{"compound": "Li2Mo2O7", "space_group": "Cmc21", "method": "r2SCAN+rVV10", "density [g/cm³]": 4.25, "energy above competing phases [meV/atom]": 178, "cohesive energy [eV/atom]": 5.27}
{"compound": "hexagonal MgTiN2", "space_group": "P6_3/mmc", "method": "r2SCAN+rVV10", "density [g/cm³]": 4.27, "cohesive energy [eV/atom]": 5.51}
{"compound": "tetragonal Li2SrC3", "space_group": "I4/mmm", "method": "r2SCAN meta-GGA", "density [g/cm³]": 3.07, "cohesive energy [eV/atom]": 4.81}
{"compound": "Mg3Co2Mn2O8", "space_group": "C2/m", "method": "r2SCAN+U", "density [g/cm³]": 4.67, "energy above competing phases [meV/atom]": 38}
{"compound": "hexagonal ScHf13As14", "space_group": "P6_3", "method": "r2SCAN meta-GGA", "density [g/cm³]": 10.22, "energy above competing phases [meV/atom]": -2, "cohesive energy [eV/atom]": 5.72, "states at Fermi level [per eV per atom]": 0.27}
{"compound": "trigonal tungsten sulfoselenide (WSeS)", "space_group": "P-3m1", "method": "r2SCAN+rVV10", "density [g/cm³]": 8.42, "energy above competing phases [meV/atom]": 11, "cohesive energy [eV/atom]": 5.46}
{"compound": "TlSb3(N3)12", "space_group": "P1", "method": "r2SCAN+rVV10", "density [g/cm³]": 3.27}
{"compound": "triclinic Nd3Cu2Ti(PO4)(SO4)3(TeO3)4", "space_group": "P1", "method": "r2SCAN+U", "density [g/cm³]": 4.87}